Simulation summary

reaction SiN(CH3)2* → N(CH3)2* + Si* on Si-terminated MnP-type RhSi(011) (axes b < a < c); RPBE//rev-vdW-DF2 (remark: not checked against measurements); ΔEr (each adsorbed species calculated separately): -0.40 eV
Zr2Si (dizirconium silicide) (space group I4/mcm, tetragonal), Zr–Si vacancy pair; DFT (r2SCAN) (remark: not checked against measurements; its lowest form is 2 × Si vacancy plus Si on Zr's site; uses lower magnetic states in which it wasn't relaxed); migration volume along c: -5.3 Å^3; harmonic TST attempt frequency (Vineyard) for hops along c: 86 THz; magnitude of the imaginary frequency at the saddle point along c: 3.8 THz
single gas-phase pair of neutral Mn and Te atoms, lowest electronic state found, classical scattering by the repulsive part of the potential, by centre-of-mass energy; scalar-relativistic CCSD(T) (remark: not checked against measurements; less sure, as one determinant describes the pair poorly); cross section for momentum transfer at an energy of 100 eV: 4.60 Å²; cross section for momentum transfer at an energy of 300 eV: 2.85 Å²; cross section for momentum transfer at an energy of 1000 eV: 1.49 Å²; cross section for momentum transfer at an energy of 3000 eV: 0.784 Å²
low-density amorphous InGaZnO4 (4.75 g/cm³), O atom (bonded to 1 Ga and 2 Zn; 2.93 Å from the defect) at interstitial H (charge -1; as a hydroxyl; nearest metals Zn at 2.5 Å, Zn at 2.5 Å, Zn at 3.2 Å, Ga at 3.6 Å and In at 3.6 Å); LAK on r2SCAN geometries (remark: such values missed their lab check; a learned potential made the glass; metals trap two of the electrons, and in HSE06 such forms are almost never as stable as charge +1); nuclear quadrupole coupling constant C_Q of ¹⁷O: 5.14 MHz